Simulation summary

At the r2SCAN+rVV10//rev-vdW-DF2 level, the elementary step HCHO* + * → CH₂* + O* on Mo₃Si(110) with Si termination (remark: not checked against measurements) shows a reaction energy (each species adsorbed separately) of -0.85 eV.
According to r2SCAN, an O atom (neighbours Ga at 1.81 Å (which has 3 O), Zn at 1.96 Å (4 O), In at 2.07 Å (5 O); 2.7 Å from the defect) at an O vacancy (charge +1; the missing O was bonded to 2 In, 1 Ga and 1 Zn; nearest metals Zn at 1.7 Å, Ga at 1.9 Å, In at 2.3 Å, In at 2.7 Å and Zn at 3.8 Å) in InGaZnO₄ in a low-density amorphous state at 5.53 g/cm³ (remark: a learned potential made the glass; this form is never the stable one in HSE06) has a net s spin on the atom (in its PAW sphere) of 0.003 electrons and a net p spin on the atom (in its PAW sphere) of 0.067 electrons.